Computed values

When Cs₃RbTe₂Cl₈Br₄ (P4̄m2) is calculated with DFT-HSE06, the volume is 35.6 Å3/atom. We ran SevenNet-l3i5 (machine-learned potential) on the (110) surface of Zr2Ni2In (Cmmm) (7.5 Å film) and found that its surface energy per unit area is 1.46 J/m2. We ran DFT-HSE06 on a (100)-oriented CaPdAuAg surface (I4̄m2) (film 6.3 angstroms in thickness) and found that its work function is 3.42 eV. We ran optB88-vdW on a (100)-oriented Nb₃Si₂ surface (P4/mbm) (film 13.4 angstroms in thickness) (remark: doubtful: it includes the strain energy of another functional's geometry) and found that its surface energy per unit area is 2.53 J/m2. When the point defect Y_La (next to 3 As and 3 Se) in La₈As₄PSe₃ (R3̄m) (substitution level 1/16) is calculated with DFT-r2SCAN, the substitutional energy is 0.30 eV. When a (100)-oriented KLi₂F₃ surface (I4/mmm) (film 7.5 angstroms in thickness) is calculated with DFT-HSE06, the electron affinity (EA) is 0.78 eV. When a neutral Ga vacancy (5-fold site) in BaGa3Si (I4mm) (45-atom cell) is calculated with DFT-HSE06, the electronic density of states near the Fermi level (within about 0.4 eV) is 0.234 states/eV per atom. When Y2Cr3Al (R-3m) is calculated with PET-OMat-S (machine-learned potential), the volume is 18.6 Å3/atom. We ran WC on Pb₂Sn₂SeTe₃ (C2/m) and found that its computed E_gap is 0.18 eV. When the neutral point defect v_Cu (site 6 of 6) in Mg₃Cu₈In (Cm) (36-site supercell) is calculated with DFT-r2SCAN, the electronic density of states near the Fermi level (within about 0.4 eV) is 0.371 states/eV per atom. We ran DFT-HSE06 on the point defect Fe_Cr (site 2 of 2) in MgCr₄S₈ (R3̄m) (substitution level 1/8) and found that its substitutional energy is 0.93 eV. We ran DFT-PBEsol on Na substituting for K (site 1 of 2) in K3LaBr6 (R-3) (1 in 12) and found that its substitutional energy is 0.51 eV.